CdGe2VO6 [R3, rhombohedral] by r2SCAN+U → V/N 11 Å³/atom
LiNi5CoO8 [Immm, orthorhombic] by r2SCAN+U → enthalpy of formation -1.2 eV/atom